Computed values

## Ca4SnP in P4/mmm
PET-MAD-S 1.6 (machine-learned potential) results
remark: without LO-TO splitting
highest Γ-point phonon frequency: 215 1/cm

## tantalum molybdenum boride TaMoB<sub>2</sub> in Amm2, #38
r2SCAN results
cell volume per atom: 10.8 Å^3/atom